DFT results

WN2 (Fd-3m) / r2SCAN / high-frequency dielectric constant: 8.64 / ionic dielectric constant: 15.2 / refractive index: 2.94 / double refraction: 0.000 / reflectivity below the band gap: 0.242 / optical polarizability: 13.2 Å³ per formula unit
CdZn4Se5 (I-4m2) / r2SCAN / high-frequency dielectric constant: 6.48 / ionic dielectric constant: 3.24 / refractive index: 2.55 / double refraction: 0.013 / reflectivity below the band gap: 0.190 / optical polarizability: 36.8 Å³ per formula unit